[HSE06 hybrid DFT] FeEuOSe (No. 36): computed electronic band gap = 1.74 eV
[r2SCAN meta-GGA] Ba2Pt4In3Ge (P-4m2): Ba 5p PDOS per atom integrated over occupied states = 5.9, occupied Ba 5p band centre relative to E_F = -13.44 eV, Pt 5d PDOS per atom integrated over occupied states = 9.2, occupied Pt 5d band centre relative to E_F = -3.01 eV, In 5s PDOS per atom integrated over occupied states = 1.4, occupied In 5s band centre relative to E_F = -5.71 eV